[DFT-r2SCAN] Ca2HfO4 in Pbam, (101) surface: E_surf = 1.25 J/m2
[DFT-r2SCAN] tetragonal Zr2TiSi(100) in P42/n, No. 86: E_surf = 1.86 J/m2
[r2SCAN+rVV10] orthorhombic LiCuGaAlS4(101) in P2221, No. 17: E_surf = 0.74 J/m2
[DFT-r2SCAN] PtCu in P4/mmm, (102) surface: E_surf = 1.91 J/m2
[DFT-r2SCAN] tetragonal Zr3Ni4Sn3(101) in I-4m2, No. 119, spin-restricted: E_surf = 1.79 J/m2
[DFT-r2SCAN] hexagonal Gd5Si3O12N(0001) in P63/m, No. 176: E_surf = 1.03 J/m2
[r2SCAN+rVV10] WMoSe2S2 in P3m1, (01-15) surface (remark: may be polar): E_surf = 1.16 J/m2
[DFT-r2SCAN] cubic Er4Ir7Ge6(110) in Im-3m, No. 229: E_surf = 1.94 J/m2
[DFT-r2SCAN] TiTaMo4 in Cmmm, (110) surface: E_surf = 3.06 J/m2
[r2SCAN+rVV10] rhombohedral In7P5Te3(11-20) in R3m, No. 160: E_surf = 0.69 J/m2
[DFT-r2SCAN] rhombohedral Ba3SnSeS3(21-31) in R3m, No. 160: E_surf = 0.39 J/m2
[r2SCAN+rVV10] monoclinic Ti5Ru10Sn2Si3(30-2) in C2/m, No. 12: E_surf = 2.75 J/m2
[DFT-r2SCAN] orthorhombic AgPbRu2O7(011) in Imma, No. 74: E_surf = 1.09 J/m2
[DFT-r2SCAN] monoclinic MgInAlSiO6(101) in P21, No. 4: E_surf = 1.33 J/m2
[DFT-r2SCAN] trigonal NiCuAs2(20-21) in P-3m1, No. 164, spin-restricted: E_surf = 0.85 J/m2
[DFT-r2SCAN] monoclinic CsAlSnO4(001) in P21, No. 4: E_surf = 0.50 J/m2
[DFT-r2SCAN] Mo3N in Amm2, (001) surface: E_surf = 2.69 J/m2
[DFT-r2SCAN] Sc2ZrN3 in I4/mmm, (001) surface: E_surf = 1.55 J/m2
[DFT-r2SCAN] monoclinic RhBiSb(100) in P21/c, No. 14: E_surf = 0.77 J/m2
[r2SCAN+rVV10] Ti4C2Bi3 in Immm, (001) surface: E_surf = 0.13 J/m2
[r2SCAN+rVV10] monoclinic Ga11AlO18(20-1) in Cm, No. 8: E_surf = 1.35 J/m2
[DFT-r2SCAN] hexagonal YZrRe3Os(21-30) in P63mc, No. 186: E_surf = 2.62 J/m2
[DFT-r2SCAN] MnP-type NiGe(101), spin-restricted: E_surf = 1.50 J/m2
[r2SCAN+rVV10] monoclinic In3AsSe3(001) in Cm, No. 8 (remark: perhaps lowered by a distortion): E_surf = 0.57 J/m2
[DFT-r2SCAN] orthorhombic Zr2Ge3(001) in Pmmn, No. 59: E_surf = 1.07 J/m2
[r2SCAN+rVV10] triclinic AgHgCdTe3(100) in P-1, No. 2: E_surf = 0.36 J/m2
[DFT-r2SCAN] ScWC2 in P63/mmc, (20-23) surface: E_surf = 2.37 J/m2
[DFT-r2SCAN] monoclinic CrSi2O7(010) in C2, No. 5, spin-restricted (remark: may be polar): E_surf = 1.50 J/m2
[DFT-r2SCAN] Rh3Ge2 in P-3m1, (01-12) surface: E_surf = 1.64 J/m2
[DFT-r2SCAN] orthorhombic Mn2CoGa(010) in Imm2, No. 44: E_surf = 1.81 J/m2
[DFT-r2SCAN] Zr5Pb3O in P63/mcm, (11-22) surface: E_surf = 1.16 J/m2
[DFT-PBEsol] CsCl-type RuAl(310): E_surf = 2.82 J/m2